VRu2Zn [No. 225], (110) slab, 8.4-Å-thick slab by r²SCAN => mean NN distance 2.467 Å, film thickness (nucleus to nucleus) 6.988 Å, min. internuclear distance 2.402 Å
wurtzite InSb [No. 186], Cd_{In}, 6.25% Cd doping by SG4 => theoretical energy of the lowest unoccupied state relative to the highest occupied state 0.000 eV